First-principles data

rev-vdW-DF2 gives Hf4SnS5Se5 (P3m1) a calculated minimum direct energy gap of 1.055 eV.